First-principles data

Compound & Symmetry & Method & μ$_{orb}$ of Cu (spins ∥ b) [μB] & Orbital contribution to the Cu magnetic moment with spins oriented along [0.38 0 1] [μB] \\
\hline
CuB2C8N8 & C2/m & r2SCAN + spin-orbit coupling & 0.027 & 0.027 \\